one CO molecule on free-standing pristine graphene (in the physisorbed state) was studied in r²SCAN+rVV10, where its largest displacement of an atom of the sheet equals 0.02 Å and its net spin moment equals 0.00 μB.